{"formula": "monoclinic Ba₃CuIn₂", "sg": "#15", "xc": "DFT-r2SCAN", "ρ × λ (worst axis) [×10⁻¹⁶ Ω m²]": 81.2}
{"formula": "tetragonal Sr₂Cu₃As₄", "sg": "#115", "xc": "DFT-r2SCAN", "ρ × λ (worst axis) [×10⁻¹⁶ Ω m²]": 57.1}